Computed values

Compound	Space group	Case	Theory	Result
CdI2-type silicon(IV) sulfide (0001)	P-3m1	-	rev-vdW-DF2	ionization energy 6.62 eV
orthorhombic B4Nb2Ta	Immm	-	r2SCAN	rigidity modulus 216 GPa; modulus of elasticity in tension 520 GPa
orthorhombic GaSm2Te	Cmcm	-	r2SCAN	bulk elastic modulus 64 GPa
monoclinic Ge4La3Ru2	C2/m	-	r²SCAN+rVV10	theoretical density 7.58 g/cm^3; energy relative to competing phases 46 meV per atom; cohesion energy 5.49 eV atom⁻¹; DOS(EF) 0.54 per eV per atom
triclinic Cu2HgSe2SiTe2	P1	-	a fit to the RPA's screening (on r²SCAN's bands)	screening parameter μ 1.20 Å⁻¹
CrTi7F24	P-1	-	r²SCAN+U	bulk elastic modulus 21 GPa
triclinic O12Y4Zr3	P1	-	HSE06	E_f -3.69 eV atom⁻¹
KRh2P2	I4/mmm	(001) surface	r2SCAN	surface energy per unit area 0.39 J/m^2
orthorhombic Ag3Ca4Zn (001)	Pmm2	-	r2SCAN	surface energy per unit area 0.54 J/m^2
rhombohedral ordered Hf0.25Ti0.75Ru	R-3m	-	r2SCAN	weighted surface energy of the Wulff shape 2.80 J/m^2; particle flatness (Wulff model) 1; elongation ratio of the Wulff shape 1; degree of sphericity of the equilibrium crystal habit 0.97; formation energy ΔEf for a 5 nm crystallite -0.496 eV atom⁻¹
rhombohedral lithium trichlorostannate	R3c	-	r²SCAN+rVV10	magnetization M 0.00 μB per atom
Hf4CN	I41md	-	r2SCAN	E_f -1.06 eV atom⁻¹
tetragonal GeNa2S4Zn	I-4	-	r2SCAN	E_f -0.99 eV atom⁻¹
hexagonal PtSb2Zr6 (10-10)	P-62m	-	r2SCAN	work function φ 3.94 eV
triclinic GePd4	P-1	interstitial H (H_i)	r2SCAN	E_bind (single H interstitial) -0.03 eV; V(host + one H atom) − V(host) 4.2 Å³; change in total magnetization of the cell upon insertion of one H atom 0.00 μ_B
trigonal barium cadmium niobate	P-3m1	-	r2SCAN	magnetization M 0.00 μB per atom